DFT results

compound & system & method & remark & log10 of the rate constant in cm³ molecule⁻¹ s⁻¹ (100 °C, high-pressure limit) & log10 of the rate constant in cm³ molecule⁻¹ s⁻¹ (200 °C, high-pressure limit) & log10 of the rate constant in cm³ molecule⁻¹ s⁻¹ (300 °C, high-pressure limit) & log10 of the rate constant in cm³ molecule⁻¹ s⁻¹ (400 °C, high-pressure limit) \\
\hline
the gas-phase reaction HfCp2Cl2 + SiH(OSiH3)3 → Hf(Si(OSiH3)3)Cp2Cl + HCl & second reactant: a molecular model of a hydride; surface modeled: silica & transition-state theory with Eckart tunneling on PW6B95-D3(BJ)//ωB97X-D3(BJ) & not checked against measurements & -42.4 & -37.0 & -33.4 & -30.8 \\
gas-phase reaction CH3C(O)OH + Si(NH2)4 → NH3 + Si(NH2)3(OC(O)(CH3)) & second reactant: a molecular model of an amino group; surface modeled: silicon nitride & transition-state theory with Eckart tunneling on r2SCAN-D4//ωB97X-D3(BJ) & not checked against measurements; overstated, as the saddle lies below the reactants & -11.3 & -12.1 & -12.6 & -12.9 \\
the gas-phase abstraction Co(tmeda)Cl2 + SiH3 → Co(tmeda)Cl + SiH3Cl & tmeda: tetramethylethylenediamine & transition-state theory with Eckart tunneling on ωB97M-V//ωB97X-D3(BJ) & not checked against measurements; in ωB97M-V at 300 °C it's limited by collisions, so only an upper bound; overstated, as the saddle lies below the reactants & -9.4 & -9.3 & -9.4 & -9.9 \\
gas-phase abstraction Cu(iPr-amd) + H → Cu(CH3CH(CH2)NC(CH3)NCH(CH3)CH3) + H2 & iPr-amd: N,N'-diisopropylacetamidinate & transition-state theory with Eckart tunneling on PBE0-D3(BJ)//ωB97X-D3(BJ) & not checked against measurements; the pair may be trapped as a complex & -11.3 & -11.3 & -11.3 & -11.3 \\
gas-phase reaction Hf(N(CH3)2)4 + Si(NH2)4 → Hf(NHSi(NH2)3)(N(CH3)2)3 + HN(CH3)2 & second reactant: a molecular model of an amino group; surface modeled: silicon nitride & transition-state theory with Eckart tunneling on r2SCAN-D4//ωB97X-D3(BJ) & not checked against measurements; another of the model's groups binds in the highest saddle, which may lie too low; overstated, as the saddle lies below the reactants & -13.1 & -13.8 & -14.2 & -14.5 \\
vapor-phase conversion of Rh(CH$_2$CHCH$_2$)$_3$ and SiH$_2$I$_2$ into Rh(CH$_2$CHCH$_2$)$_2$I and SiH$_2$ICH$_2$CHCH$_2$ by exchange of ligands & - & transition-state theory with Eckart tunneling on PW6B95-D3(BJ)//ωB97X-D3(BJ) & not checked against measurements & -18.9 & -18.4 & -18.0 & -17.7 \\
gas-phase reaction Si(CH3)3(NHSi(CH3)3) + SiH(NH2)3 → SiH(CH3)3 + Si(CH3)3(NHSi(NH2)3) & second reactant: a molecular model of a hydride on nitride; surface modeled: silicon nitride & transition-state theory with Eckart tunneling on PBE0-D3(BJ)//ωB97X-D3(BJ) & not checked against measurements & -35.3 & -31.6 & -29.1 & -27.3 \\
gas-phase reaction Si(CH$_3$)$_4$ + HCl → SiCl(CH$_3$)$_3$ + CH$_4$ & - & transition-state theory with Eckart tunneling on ωB97M-V//ωB97X-D3(BJ) & this method missed its lab check on rates & -33.9 & -29.4 & -26.4 & -24.3 \\